With r2SCAN+rVV10, we obtain for SiMe3(NHSiMe3) adsorbed on Si(100)-(2×1), with one Cl on each dimer atom (intact molecule, surface coverage 0.85 nm^-2) a surface deformation energy of 0.00 eV, a distortion energy of the adsorbate, E_dist,ads of 0.01 eV, a ΔE_int of the deformed adsorbate and slab of -0.48 eV and an E_c^nl contribution to E_ads of -0.37 eV.